First-principles data

crystal	space group	case	method	remark	net moment [μB/atom]
FeGeO3 clinopyroxene	C2/c	(001) surface, 10.0 Å film	EV93	-	0.80
K1 O5 Ru1 Sr2 (010) surface	No. 71	6.1 Å film	DFT (PBEsol)	not the ground state	0.28
ilmenite NiTiO$_{3}$ (11$\bar{2}$0) surface	-	7.5 Å film	HISS	not the ground state	0.40
Cu1 O8 P2 Zn2 (001) surface	No. 2	6.1 Å film	DFT (PBEsol)	-	0.08
Co1 Ni2 Zn1 (110) surface	No. 123	7.1 Å film	DFT (PBEsol)	-	0.61
Cr1 La2 O6 Zn1 (11$\bar{2}$0) surface	No. 148	8.3 Å film	HSEsol	-	0.20
UCoP2	P4/nmm	(100) surface, 3.6 Å film	DFT (LDA)	-	0.44
Hf2 Se10 Ti2 V1	No. 12	-	HSE06+D3(BJ)	-	0.10